Computed values

Crystal; Symmetry; Method; Computed Eg^dir [eV]
Al2GaInN4; No. 8; LAK; 2.424